Simulation summary

When Sn-site Sb (site 1 of 2) in CdSn$_3$Te$_4$ (P4/mmm) (1 in every 12 substituted) is calculated with r2SCAN+SOC (remark: doubtful), the density of states within about 0.4 eV of the Fermi level is 0.204 states/eV per atom.

When a neutral vacant Te site (site 1 of 3) in a sheet of Sb$_4$Se$_3$Te$_3$ (20-atom simulation cell) is calculated with PBE0@PBE, the calculated widest gap near the Fermi level is 1.298 eV and the calculated gap between filled and empty levels is 1.298 eV.

When La$_5$Rh$_2$Ge (Fmmm) is calculated with DFT-r2SCAN, the lattice constant a is 11.36 Å, the lattice constant b is 11.36 Å and the lattice constant c is 13.57 Å.

When YbBi2O4Br (P4/mmm) is calculated with mTASK, the density of states within about 0.4 eV of the Fermi level is 0.349 states/eV per atom.

When a (110) thin film of ThSe (roughly 10 Å in thickness, outermost Th sites occupied by La) is calculated with DFT-r2SCAN, the work function is 1.7 eV.

We ran DFT-r2SCAN on Ga-site Cd (site 2 of 2) in In$_2$Ga$_3$N$_5$ (Imm2) (1 in every 9 substituted) and found that its lattice constant a is 3.343 Å, its lattice constant b is 16.81 Å, its lattice constant c is 4.712 Å, its mean distance from the doped site to its 4 nearest neighbours is 2.199 Å and its change in volume per atom is 2.475 %.

We ran PET-MAD-S 1.6 (machine-learned potential) on the (100) surface plane of Ti$_6$RhCu (I4/mmm) (4.3 Å thick film) and found that its surface energy is 1.9 J/m².

When Sc substituting for Nb (next to 4 Mo and 4 Rh) in Nb4Mo3Rh (Pmmm) (1 in 16) is calculated with DFT-PBEsol, the density of states within about 0.4 eV of the Fermi level is 0.668 states/eV per atom.

When the (010) surface plane of Cd$_4$HgS$_3$Se$_2$ (R3m) (4.2 Å thick film) is calculated with DFT-r2SCAN, the electron affinity is 3.9 eV.

When the (100) surface plane of CdHg$_2$S$_3$ (Imm2) (4.1 Å thick film) is calculated with WC, the electron affinity is 3.9 eV.

When SrCuSF (P4/nmm) is calculated with DFT-HSE06, the formation energy is -2.3 eV per atom.

When Ge substituting for C in monoclinic BaCO3 (P21/m) (1 in 8) is calculated with WC, the calculated widest gap near the Fermi level is 2.989 eV and the calculated gap between filled and empty levels is 2.989 eV.